{"compound": "α-cristobalite SiO2(101) with 4.9 single silanols per nm²", "system": "band of the O-H stretch of weakly hydrogen-bonded OH bonded to Hf (one mode per cell) at the reacting site after the step O-Hf(C5H5)(NMe2)(OH)* + H2O → O-Hf(C5H5)(OH)2* + HNMe2 (earlier: HfCp(NMe2)3 binds at O-H and loses NMe2 as HNMe2, then H2O replaces the grafted group's NMe2 with OH, releasing HNMe2), 1.6 nm² cell", "method": "r2SCAN+rVV10", "remark": "such values missed their lab check in r2SCAN+rVV10; the product may have lower forms; rough for a hydrogen-bonded group", "Morse-corrected vibrational frequency [cm^-1]": 3514}